Calculated properties

Within HISS, Te on O's site in monoclinic HfO2 (space group P21/c) (on the O site with 3 Hf neighbours at a mean 2.08 Å, net spin 0 μB at charge +2 and 1 μB at charge +1) (remark: it has rearranged away from the named sites; one charge is never the lowest (negative U); such values missed their lab check) is found to have a vertical transition energy for radiative electron capture, initial charge state +2 of 0.98 eV and a vertical photoionization energy for electron emission from charge state +1 of 4.72 eV.
Within DFT-HSE06, the point defect Pb_Si in beta-trisilicon tetranitride (space group P63/m) (net spin 0 μB at charge 0 and 1 μB at charge -1) (remark: one charge is never the lowest (negative U); such energies were too low in their lab check) is found to have a vertical transition energy for radiative electron capture, initial charge state 0 of 0.81 eV, a vertical photoionization energy for electron emission from charge state -1 of 2.77 eV, a vertical emission energy for recombination of a valence band hole with the defect in charge state -1 of 3.00 eV and a vertical optical ionization energy, hole to the valence band, initial charge state 0 of 4.96 eV.